bare Cu(111), MoO2Br2 adsorbed, 0.88 nm² cell by rev-vdW-DF2//r2SCAN+rVV10 (remark: this method missed its lab check on desorption) -> molecular adsorption energy (negative if bound) -1.10 eV
InGaZnO4 (amorphous), O atom (bonded to 1 In, 1 Ga and 1 Zn; 3.27 Å from the defect) at an O vacancy (charge +2; the missing O was bonded to 2 In and 1 Ga; nearest metals In at 2.3 Å, Ga at 2.9 Å, In at 3.0 Å, Ga at 3.7 Å and Ga at 3.8 Å) by r2SCAN (remark: such values missed their lab check; a learned potential made the glass) -> quadrupole coupling C_Q of ¹⁷O 4.78 MHz, field-gradient asymmetry η 0.66
Si2N2O (Cmc21), vacancy of O, net spin 1 μB at charge +1 and 0 μB at charge 0 by HISS (remark: one charge is never the lowest (negative U); this method missed its lab check) -> transition level above valence band (+1/0) 1.54 eV, transition level below conduction band (+1/0) 5.89 eV
MoOI* on Mo(321) by optB88-vdW//rev-vdW-DF2 (remark: the same calculation in rev-vdW-DF2 missed its lab check) -> adsorption energy (negative if bound) -7.37 eV, formation energy (against Mo(s), HI(g), H2O(g) and H2(g)) -4.22 eV
(La, N) co-substituted perovskite SrTiO3 (1 La on Sr sites and 1 N on O sites per 8 formula units), most stable configuration found, fully relaxed, P1 symmetry, pseudocubic a ≤ b ≤ c by PBEsol on r2SCAN+rVV10 geometries (remark: this method missed its lab check) -> optical permittivity along a 6.43, optical permittivity along b 6.40, optical permittivity along c 6.86
the reaction CH3NH2* → CH2NH2* + H* on Al/Rh-terminated RhAl(110) by harmonic transition-state theory on r2SCAN+rVV10//rev-vdW-DF2 (remark: the same calculation in rev-vdW-DF2 missed its lab check on barriers) -> log10 of the forward rate constant in s⁻¹ (200 °C) 4.2, log10 of the forward rate constant in s⁻¹ (300 °C) 5.6, log10 of the forward rate constant in s⁻¹ (400 °C) 6.5, log10 of the backward rate constant in s⁻¹ (300 °C, per site at unit coverages) 5.8, log10 of the reaction probability per collision from the gas (300 °C) -1.5
monoclinic hafnium oxide (P21/c, No. 14), substitutional Al impurity at the Hf site (Al_Hf), total spin moment of 2 μB in the +1 charge state and 1 μB in the 0 charge state by HSE06 (remark: the same atoms are lower as another defect; from an extrapolated curve; such values missed their lab check) -> relaxation energy (charge +1, from the geometry of charge 0) 0.98 eV, Huang Rhys factor (charge +1, from the geometry of charge 0) 29
Pb2ZrTiO6 (PZT 50/50) (R3m, No. 160), substitutional C impurity at the Zr site (C_Zr) by HSE06 (remark: this charge state isn't settled) -> distance from the C atom to its nearest neighbour, O (charge +2) 1.27 Å, displacement of the C atom from the lattice site (charge +2) 1.02 Å, distance from the C atom to its nearest neighbour, O (charge 0) 1.28 Å, displacement of the C atom from the lattice site (charge 0) 0.94 Å, distance from the C atom to its nearest neighbour, O (charge -2) 1.27 Å, displacement of the C atom from the lattice site (charge -2) 0.53 Å
diamond cubic Si (Fd-3m), interstitial Hf, charge +2, spin 1, about C3v symmetry, nucleus: Hf with 10 Si at 2.52 to 2.85 Å, part of the defect and with the most spin by PBEsol on HSE06 geometries (remark: hardly checked against measurements for such a metal; the ground state is unsure; the orbital term is left out, and may be large; the isotropic part lacks core polarization) -> isotropic ¹⁷⁷Hf hyperfine coupling a -0.49 MHz, axial ¹⁷⁷Hf hyperfine coupling b (A∥ = a + 2b) -1.42 MHz
aqueous cleavage of the Hf-O bond of Hf(OH)3-OAl(OH)2(H2O) (a cluster model of doped or mixed HfO2) by HCl, 3 additional explicit water molecules, 1 M preassociated etchant, incoming ligand binds to the metal first by ωB97M-V/SMD//B3LYP-D4 (remark: this method missed its lab check; the metal has fewer neighbors than in many solids, so may react far more easily than its film; the metal may hold too few waters; ωB97M-V's barriers on metals are below measured ones; forms with a further bridge, which can be much lower, were left out) -> gas-phase electronic part of the Gibbs energy barrier at 25 °C 26.8 kJ/mol, continuum solvation part of the Gibbs energy barrier at 25 °C 12.8 kJ/mol, zero-point part of the Gibbs energy barrier at 25 °C 8.4 kJ/mol, thermal enthalpy part of the Gibbs energy barrier at 25 °C -7.0 kJ/mol, entropic (-TΔS) part of the Gibbs energy barrier at 25 °C 15.5 kJ/mol
transformation of NH2OH plus SiH2(GeH3)2 into SiH2(GeH3)(ONH2) plus GeH4 under aqueous conditions, purely implicit solvation in pure water, undissociated molecules at 1 M by ωB97M-V/C-PCM//B3LYP-D4 (remark: checked against only a few measurements) -> Gibbs energy of reaction at 25 °C -52.2 kJ/mol
gas-phase reaction In(NEt2)3 + HF → InF(NEt2)2 + HNEt2 by PBE0-D3(BJ) (remark: not checked against measurements) -> reaction enthalpy at 298 K -66.2 kJ/mol, reaction entropy at 298 K and 1 bar 51 J/(mol K)
gaseous SiH3(CF3)⁻, doublet, anion of: (trifluoromethyl)silane by ωB97X-D3(BJ) (remark: the ion is at best metastable) -> zero-point energy 0.955 eV, lowest harmonic wavenumber 141 cm-1, highest harmonic wavenumber 2091 cm-1
Si dangling bond with three Si back-bonds in the near-interface region of Si(001) covered by Si2N2O, 1.0 Å into the Si from interface 2, total charge 0, reaction: Si-H + H2O → Si-OH + H2 by HISS (remark: one path at one site in one model; not checked against measurements) -> energy of the initial state relative to the neutral passivated site alone and H2O in the gas 0.47 eV, energy of the transition state relative to the neutral passivated site alone and H2O in the gas 1.93 eV, energy of the final state relative to the neutral passivated site alone and H2O in the gas 0.54 eV
gas-phase dissociative electron attachment e⁻ + SnCpCl3 → SnCl3⁻ + Cp by ωB97M-V//ωB97X-D3(BJ) (remark: not checked against measurements) -> thermochemical threshold energy at 0 K -1.89 eV
gaseous SnF4(AsH3)⁻, doublet, in loosely held pieces, anion of: (arsine)tetrafluorotin by ωB97X-D3(BJ) -> zero-point energy 0.820 eV
amorphous SiO2 with 4.1 OH per nm², reaction O-H* + Hf(NMe2)4 → O-Hf(NMe2)3* + HNMe2 (Hf(NMe2)4 = tetrakis(dimethylamido)hafnium) at a full inhibitor layer of trimethoxy(propyl)silane (bound by Si(nPr)(OMe)3 + H* → SiC5H13O2* + CH4O; 2.8 per nm²), 1.45 nm² cell by r2SCAN+rVV10 (remark: not checked against measurements; from a constrained structure, not a true saddle; one patch of a glass that a learned potential made; the slab has a lower form) -> transition-state energy (relative to the separated reactants) 1.49 eV, activation barrier (from the adsorbed state) 2.17 eV
gaseous W(C6H6)(CO)3⁻, doublet, anion of: (benzene)tricarbonyltungsten by ωB97X-D3(BJ) -> Hirshfeld charge on the W atom 0.10 e, Hirshfeld charge on the benzene ligand -0.36 e, least positive Hirshfeld charge on one carbonyl ligand -0.26 e, most positive Hirshfeld charge on one carbonyl ligand -0.22 e, Hirshfeld spin population on the W atom 0.05, Hirshfeld spin population on the benzene ligand 0.86
θ-alumina, O-site vacancy (V_O), lowest-energy structure taken separately for each charge by r2SCAN (remark: the supercell may bias an open shell's anisotropy; not checked against measurements) -> slope of the formation energy with tensile biaxial strain in the (001) plane (charge -1, Fermi level at the valence band top) 21 meV/%, slope of the formation energy with tensile strain under uniaxial stress along [100] (charge -1, Fermi level at the valence band top) -19 meV/%
non-crystalline In–Ga–Zn oxide with [In]:[Ga]:[Zn] = 1:3:2, O atom (bonded to 1 In and 2 Ga at 1.86 to 2.15 Å), quenched structure 1, no defects by LAK on r2SCAN geometries (remark: such values missed their lab check; a learned potential made the glass) -> quadrupole coupling C_Q of ¹⁷O 5.43 MHz
Ru (0001), bare, reaction HfCp(NMe2)3 → Hf(C5H5)(NMe2)2* + NMe2* (HfCp(NMe2)3 = (cyclopentadienyl)tris(dimethylamido)hafnium) at a full inhibitor layer of pivalic acid (bound by tBuCOOH → C5H9O2* + ½ H2; 3.8 per nm²), lateral cell area: 1.57 nm² by rev-vdW-DF2//r2SCAN+rVV10 (remark: not checked against measurements; from a constrained structure, not a true saddle; the inhibitors move aside, over an unknown barrier) -> transition-state energy (relative to the separated reactants) 4.80 eV, activation barrier (from the adsorbed state) 5.35 eV, shift of the transition-state energy by the inhibitor (inhibited less uninhibited surface, each at its best site) 6.57 eV
Sr-Sn compound Sr3Sn5 (Cmcm, No. 63), r2SCAN-relaxed structure, b < a < c by r2SCAN+SOC -> ballistic conductance per area (across the (111) plane) 0.227 ×10¹⁵ S/m²
the gas-phase dissociation SnHBr3⁺ → SnBr3 + H⁺ by ωB97M-V//ωB97X-D3(BJ) (remark: not checked against measurements) -> dissociation energy at 0 K 6.17 eV
hafnium lead carbide MAX phase by PBEsol + Boltzmann transport (remark: the same calculation in r2SCAN missed its lab check) -> phonon-limited resistivity at 373 K (along a) 15.2 μΩ cm, phonon-limited resistivity at 373 K (along c) 55.9 μΩ cm, phonon-limited resistivity at 373 K (averaged over directions) 20.1 μΩ cm